Calculations on a Si atom (bonded to 1 O at 1.59 Å and 3 Si at 2.35 to 2.36 Å; bonded to the added O; 0.9 Å into the Si from the interface) at a Si dangling bond (backed by three Si, a model of the Pb1 centre) with added O (charge -1; 0.2 Å into the Si from the interface) in a stack of Si4O5N2/Si(001) interface with HSE06 ΔSCF (remark: atoms' shifts narrowly missed their lab check; one small model of the interface; the frozen core made Si's shifts 12% too large in test molecules) yield a Si 2p CLS vs. the same atom with the defect absent of 0.09 eV.
With r2SCAN ΔSCF on HSE06 geometries, we obtain for a Si atom (bonded to 3 O at 1.65 to 1.69 Å and 1 Si at 2.56 Å; 1.4 Å from the defect's centre; 5.6 Å into the amorphous SiO2 from the interface at the Si face (0001) of 4H-SiC) at an O vacancy (charge 0; 5.4 Å into the amorphous SiO2 from the interface at the C face (000-1) of 4H-SiC) in a stack of 4H-SiC substrate with its polar faces covered by nitrided SiO2 (remark: atoms' shifts narrowly missed their lab check; one small model of the interface; the frozen core made Si's shifts 12% too large in test molecules; includes this model's interface dipole) a Si 2p XPS peak shift toward higher binding energy relative to the mean line inside defect-free 4H-SiC of 2.52 eV.
Calculations on a Si atom (bonded to 2 O at 1.61 to 1.62 Å, 1 Cl at 2.04 Å and 1 Si at 2.36 Å; bonded to the added Cl; 0.8 Å into the Si from the interface) at a regular Si-Si bond with added Cl (charge 0; spin moment 1 μB; 1.0 Å into the Si from the interface) in a stack of Si(001)–SiO2 interface model 2 with HSE06 ΔSCF (remark: atoms' shifts narrowly missed their lab check; one small model of the interface; the mean of any spin-split line; the named bond stays whole, and another breaks; the frozen core made Si's shifts 12% too large in test molecules) yield a Si 2p CLS vs. the average BE inside defect-free Si of 2.48 eV.
With r2SCAN ΔSCF on HSE06 geometries, we obtain for a Si atom (bonded to 3 O at 1.62 to 1.68 Å and 1 Si at 2.48 Å; 1.3 Å from the defect's centre; 3.9 Å into the amorphous SiO2 from the interface) at an O vacancy (charge 0; 5.1 Å into the amorphous SiO2 from the interface) in a stack of Si3N4 with an overlayer of SiO2 (remark: atoms' shifts narrowly missed their lab check; one small model of the interface; the frozen core made Si's shifts 12% too large in test molecules; includes this model's interface dipole) a ΔBE(Si 2p) vs. the interior mean of defect-free amorphous Si3N4 of 0.99 eV.
With HSE06 ΔSCF, we obtain for a Si atom (bonded to 3 Si at 2.31 to 2.33 Å and 1 Sb at 2.54 Å; bonded to the added Sb; 2.1 Å into the Si from the Si/SiO2 interface at the channel's upper face) at a Si dangling bond (backed by two Si and one O) with Sb in place of the Si (charge 0; 0.3 Å into the Si from the Si/SiO2 interface at the channel's upper face) in a stack of film of HfO2 on SiO2-covered Si(001) (remark: atoms' shifts narrowly missed their lab check; one small model of the interface; the frozen core made Si's shifts 12% too large in test molecules) a Si 2p CLS vs. the average BE inside defect-free Si of -0.34 eV.